Calculated properties

| crystal | case | functional | remark | segregation energy from the seventh atomic layer to the top atomic layer (negative if favourable) [eV] | segregation energy from the seventh atomic layer to the third atomic layer (negative if favourable) [eV] | segregation energy from the seventh atomic layer to the fifth atomic layer (negative if favourable) [eV] |
|---|---|---|---|---|---|---|
| clean InP(001) with the (2×4) mixed-dimer reconstruction | neutral Bi atom on P's site, 2.77 nm² surface cell | r2SCAN+rVV10 | this method missed its lab check | -1.26 | -0.62 | -0.18 |
| clean InP(001) with the (2×4) mixed-dimer reconstruction | neutral As atom on P's site, 2.77 nm² surface cell | rev-vdW-DF2//r2SCAN+rVV10 | r2SCAN+rVV10 missed its lab check | -0.28 | -0.11 | -0.03 |